formula & symmetry & system & method & remark & result & observed \\
\hline
Ge2MoCrTe6 & - & sheet & rSCAN & - & EA 4.8 eV & - \\
Zn$_{2}$GeSiN$_{4}$ & Pc & - & DFT-PBEsol & - & electron effective mass m* 0.24 m_0 & - \\
Cd$_{6}$S$_{3}$Se$_{2}$Te & P4/mmm & - & DFT-PBE & - & volume per atom 23 Å^3/atom & - \\
BaPbZr2O6 & Pm & - & DFT-PBE & - & calculated band gap E$_{g}$ 3.3 eV & - \\
Li6NiCl8 & Fm-3m & - & DFT (LDA) & - & volume per atom 16 Å^3/atom & - \\
K$_{2}$Cr$_{2}$Ga$_{2}$O$_{7}$ & P-3m1 & - & PBE+U & - & net magnetic moment μ 0.0 μB per atom & - \\
GeRuSi & F-43m & - & DFT-PBEsol & - & lowest zone-center optical phonon frequency (negative if imaginary) 182.2 1/cm & - \\
CoAgCuAl & I-4m2 & - & r²SCAN+rVV10 & - & mean density of states in a window of roughly ±0.4 eV centred on E$_{F}$ 0.400 states/eV per atom; highest spin moment of any atom 1.782 μ_B & - \\
Pb$_{2}$CGe & P3m1 & - & DFT-PBE & - & volume per atom 26 Å^3/atom & - \\
Pb3Se2Te & C2/m & +1% biaxial strain in the (001) plane & GFN1-xTB (tight binding) & - & E$_{strained}$ − E$_{unstrained}$ 1.946 meV/atom; half-trace of the in-plane stress tensor (compression negative) 1.137 GPa & - \\
Mo3Re & P4/mmm & - & LDA (VWN) & - & mean density of states in a window of roughly ±0.2 eV centred on E$_{F}$ 0.852 states/eV per atom; mean Fermi speed 5.257 10⁵ m/s & - \\
Hf$_{2}$SnSiO$_{8}$ & P-1 & - & DFT-PBEsol & - & a 4.692 Å; b lattice parameter 5.510 Å; c-axis lattice parameter 5.541 Å; mass density 7.889 g/cc; average nearest-neighbor distance 1.907 Å; minimum first-shell distance around O 1.806 Å & - \\
HfZr & Cmmm & at 4.5 GPa & DFT-PBE & - & a 3.159 Å; b lattice parameter 5.229 Å; c-axis lattice parameter 5.243 Å; mass density 10.34 g/cc; average nearest-neighbor distance 3.055 Å; minimum first-shell distance around Hf 3.055 Å & - \\
TiCrC & R3m & on the lattice of TiMoC & DFT-PBE & - & net magnetic moment μ 0.4 μB per atom & - \\
GaAl2Sb2As & Imm2 & +0.5% biaxial strain in the (001) plane & PW91 & - & E$_{strained}$ − E$_{unstrained}$ 0.369 meV/atom; half-trace of the in-plane stress tensor (compression negative) 0.421 GPa & - \\
ZnCdSSe & R3m & - & DFT-PBEsol & - & electron effective mass m* 0.10 m_0 & - \\
BaNiF4 & Cmc21 & - & vdW-DF & - & calculated band gap E$_{g}$ 1.1 eV & - \\
Ti$_{3}$CN$_{2}$ & C2/m & - & GFN1-xTB (tight binding) & - & K$_{0}$ 246 GPa & - \\
Sr2TiNbO6 & P4/mmm & - & WC & - & volume per atom 13 Å^3/atom & - \\
HfTiSiGe & Pmm2 & at 6 GPa & DFT-PBE & - & volume per atom 16 Å^3/atom & - \\
Al$_{2}$SeS & Pmn2$_{1}$ & -0.5% uniaxial strain along [001] & DFT-PBE & - & lowest zone-center optical phonon frequency (negative if imaginary) 62.40 1/cm; average ε$_{∞}$ 6.218 & - \\
HfZrN$_{2}$ & P-6m2 & - & DFT (r2SCAN) & - & mean density of states in a window of roughly ±0.2 eV centred on E$_{F}$ 0.726 states/eV per atom; mean Fermi speed 2.970 10⁵ m/s & - \\
wurtzite aluminum phosphide & P6$_{3}$mc & +1% uniaxial strain along [11-20] & DFT-PBEsol & - & lowest zone-center optical phonon frequency (negative if imaginary) 98.81 1/cm; average ε$_{∞}$ 8.396 & unstrained AlP (zincblende, F-43m): electronic permittivity 7.6 (300 K) \\
Pt$_{4}$AgLiIn$_{2}$ & P4/mmm & - & revTPSS & doubtful: it includes the strain energy of another functional's geometry & E$_{form}$ -0.4 eV atom⁻¹ & - \\